## perovskite-type KTaO$_{3}$, (111)-oriented film, biaxial strain +2%, space group Cm (No. 8), pc axes with a ≤ b ≤ c, single domain, 0 K, strain-clamped
DFT-PBEsol results
remark: the same calculation in r2SCAN+rVV10 missed its lab check; functionals disagree on how polar it is; seems to include a switch that may be irreversible; the cell is polar, so this may be a frozen ferroelectric's response; r2SCAN+rVV10 missed a lab check of how strain shifts anatase's soft mode; the soft mode is very sensitive to the pseudopotentials
out-of-plane induced polarization at 1 MV/cm (softer sense): 26.71 μC cm⁻²
stored energy density U (E = 1 MV/cm, out of plane, softer polarity): 7.46 J/cm³